Calculated properties

TaGe2 (Pnma), +0.5% strain applied along the [100] axis | HSE06 hybrid DFT | computed bandgap 0.00 eV [experiment: unstrained TaGe2 (phase not stated): band gap 0 eV (metallic, no gap)]
HfNbSnS6 (R3) | rVV10 | computed bandgap 0.00 eV